DFT results

Calculations on triclinic Hf₂ZrSi₃N₈ in P1, #1 (under biaxial strain of +2% in the (010) plane) with MACE-MPA-0+D3(BJ) (machine-learned potential) yield a strain energy per atom of 7.873 meV atom⁻¹ and an average of the two in-plane principal stresses (tension taken as positive) of 5.242 GPa. With PBE, we obtain for rock salt ytterbium monoxide (remark: without LO-TO splitting) a highest phonon wavenumber at q = 0 (without LO–TO splitting) of 240 cm^-1.